{"compound": "orthorhombic perovskite SmGaO₃", "method": "HSE06", "remark": "4f levels left out", "computed least direct gap [eV]": 5.76, "computed band gap with spin-orbit coupling [eV]": 5.69}